Calculated properties

Within r²SCAN+rVV10, antipolar orthorhombic (Pbca) HfO2 with Y on 6.25% of the cation sites and W on 3.12% of the cation sites (stress-free, one quasi-random Hf29Y2WO64 cell) (remark: not checked against measurements) is found to have a smallest of the three pseudocubic lattice parameters of 5.006 angstrom, an intermediate pseudo-cubic cell parameter of 5.062 angstrom and a largest pseudocubic lattice parameter of 5.229 angstrom.

anion-doped polar o-ZrO2 with 3.12% of the anion sites occupied by N and 1.56% of the O sites vacant as charge compensation (clamping: polar-phase (001) plane at -2% biaxial strain, orientation: lowest in energy for this phase, cell: Zr32O61N2) was studied in DFT-LDA (remark: not checked against measurements), where its smallest of the three pseudocubic lattice parameters equals 4.920 angstrom, its intermediate pseudo-cubic cell parameter equals 5.104 angstrom and its largest pseudocubic lattice parameter equals 5.235 angstrom.